DFT results

SiH<sub>2</sub>Br on the (110) surface of molybdenum | rev-vdW-DF2 (remark: some starts fell apart, so it may be short-lived) | adsorbate net charge from Bader charge analysis: -0.56 e | change in work function due to adsorption of one adsorbate per 1.12 nm²: 0.20 eV | maximum harmonic vibrational wavenumber of the adsorbate: 1475 cm^-1
the reaction SiFN(CH3)2* → SiN(CH3)2* + F* on Si-terminated PtSi(011) (axes b < a < c) | optB88-vdW//rev-vdW-DF2 (remark: not checked against measurements) | reaction energy relative to isolated adsorbed species, without coadsorbate interactions: -0.15 eV
otherwise hydrogen-covered (000-1) face of 4H-SiC with bilayer steps, reaction SiH3* → SiH2* + H* (decomposition of an adsorbed fragment; the group's H moves to a surface Si atom that is two bonds from its site) at two neighbouring atoms of a step's edge (Si-SiH3 and bare Si), 2.62 nm² cell | r2SCAN+rVV10 | d(H–Si) at the TS (bond formed): 1.84 angstrom | TS bond length of the Si–H bond that is cleaved: 1.76 angstrom | lower-bound estimate of the transition structure's imaginary frequency: 1027 cm^-1
Ni<sub>2</sub>Si(100) (δ phase, Ni termination) with Ag on one top-plane Ni site, axes b < a < c | BEEF-vdW on rescaled rev-vdW-DF2 geometries (remark: the same calculation in rev-vdW-DF2 missed its lab check on pure metals; the clean slab may be magnetic) | incorporation energy of Ag in place of Ni with respect to crystalline Ag and ferromagnetic crystalline Ni: 0.36 eV